Within ωB97X-D3(BJ), gaseous CoOF⁻ (quartet, anion of: fluorooxocobalt) is found to have a Co-O internuclear distance of 1.654 Å, a Co-F internuclear distance of 1.823 Å and a F–Co–O angle of 180 °. The reaction Si-O + HCl → Si-Cl + H-O of one molecule with one Si-O bond in OSG (SiCOH) with one methyl group per three Si atoms (modeled as Si30C10O55H30) (at one typical 1.62 Å bond of the attacked SiO4 unit, leaving O shared by 2 Si with a bond angle of 137°, product-state values) was studied in r2SCAN+rVV10 (remark: the glass is a bond-switching model), where its QTAIM charge of the attacked Si center equals 3.20 e, its net Bader charge on the departing O equals -1.46 e, its net Bader charge on the reacting molecule's Cl equals -0.76 e and its transferred-H Bader charge equals 0.64 e.